{"formula": "CN3Ti4", "sg": "Pmmm", "case": "V_Ti (q = 0) center (site 1 of 3), 32-atom supercell", "xc": "DFT-PBEsol", "DOS within ~0.4 eV of E_F [states/eV per atom]": 0.300}